DFT results

1. CaIrZnGa (space group C2/m): r²SCAN nearest neighbours (Ir–Ga) 2.49 Å, nearest neighbours (Ir–Zn) 2.56 Å, nearest neighbours (Ca–Ga) 3.01 Å
2. LaMg7Ni5 (space group Imm2): r²SCAN nearest neighbours (Ni–Ni) 2.57 Å, nearest neighbours (Mg–Ni) 2.59 Å, nearest neighbours (Mg–Mg) 2.76 Å, nearest neighbours (La–Mg) 2.91 Å